Computed values

r2SCAN run on ZnAlSbSe (#160) finished: V/N = 26.2 Å³ per atom
r2SCAN run on ZrCu2Ge (#225) finished: V/N = 15.0 Å³ per atom
r2SCAN+D3(BJ) run on BiSbSe3 (Pmn21) finished: V/N = 28.1 Å³ per atom
optB88-vdW run on W2Se3Te (P3m1), +3% biaxial strain in the (0001) plane finished: V/N = 23.8 Å³ per atom
HSE06 run on Sc2ZrN3 (Immm), -0.5% uniaxial strain along [010] finished: V/N = 11.4 Å³ per atom
PBEsol run on AuGeAs2 (#12), (100) biaxial strain, ε = +1% finished: V/N = 19.9 Å³ per atom
MACE-MPA-0 (machine-learned potential) run on Li3PSe4 (#31), under 1.5 GPa finished: V/N = 22.7 Å³ per atom
PBEsol run on Ir5Pt (#65), (001) biaxial strain, ε = -1% finished: V/N = 14.0 Å³ per atom
SG4 run on BaPt2Zn2 (#139), under 3 GPa finished: V/N = 19.7 Å³ per atom
HSE06 run on LaSc3S4 (Pm-3m) finished: V/N = 19.9 Å³ per atom
HSE06 run on AuAlSeS (#3) finished: V/N = 20.4 Å³ per atom
r2SCAN run on PbH2CdO2Cl2 (#156) finished: V/N = 16.6 Å³ per atom
vdW-DF3-opt2 run on Ba2ReH7 (#8) finished: V/N = 14.1 Å³ per atom
LDA run on ScTiAl6 (#225) finished: V/N = 15.7 Å³ per atom
r2SCAN run on Ga3AlPN3 (Pm) finished: V/N = 13.0 Å³ per atom
HISS run on NiAl2 (#140) finished: V/N = 13.6 Å³ per atom
PBEsol run on MgTaCo2 (#123), (001) biaxial strain, ε = +0.8% finished: V/N = 13.9 Å³ per atom
PBEsol run on Y2ScAlN4 (R3m) finished: V/N = 12.0 Å³ per atom
rev-vdW-DF2 run on AgAlSeTe (#9) finished: V/N = 28.0 Å³ per atom
PBEsol run on Mg2SeTe (#123) finished: V/N = 23.1 Å³ per atom
optB88-vdW run on MnCo (#51), (001) biaxial strain, ε = -0.5% finished: V/N = 10.2 Å³ per atom
r2SCAN run on LuIn3O4F4 (P1) finished: V/N = 12.8 Å³ per atom
r2SCAN run on Ti3CoIr2Al6 (#65), under 20 GPa finished: V/N = 13.1 Å³ per atom
HSE06 run on Cd2RuZn3 (#166) finished: V/N = 16.4 Å³ per atom